Simulation summary

Ti₅W₃ [P4/mmm] by GGA-PBEsol -> second-order elastic constant C33 202.9 GPa, second-order elastic constant C44 34.65 GPa, Poisson's ratio (Voigt–Reuss–Hill average) 0.375, v_L (polycrystal) 4.613 km/s, shear sound speed (polycrystalline) 2.061 km/s, Debye temperature from elastic constants 275.1 K
GaAl₅As₅Sb [P3m1] by GGA-PBEsol -> second-order elastic constant C33 133.4 GPa, second-order elastic constant C44 32.89 GPa, Poisson's ratio (Voigt–Reuss–Hill average) 0.267, hardness (Vickers, empirical estimate) 5.599 GPa, v_L (polycrystal) 5.348 km/s, shear sound speed (polycrystalline) 3.016 km/s
SrH₂CdO₂Cl₂ [P3m1] by GGA-PBEsol -> second-order elastic constant C33 48.73 GPa, second-order elastic constant C44 13.37 GPa, Poisson's ratio (Voigt–Reuss–Hill average) 0.355, v_L (polycrystal) 3.996 km/s, shear sound speed (polycrystalline) 1.895 km/s, Debye temperature from elastic constants 251.1 K
Ti₂AuC [P6₃/mmc] by GGA-PBEsol -> second-order elastic constant C33 334.0 GPa, second-order elastic constant C44 62.58 GPa, Poisson's ratio (Voigt–Reuss–Hill average) 0.326, v_L (polycrystal) 5.357 km/s, shear sound speed (polycrystalline) 2.724 km/s, Debye temperature from elastic constants 381.7 K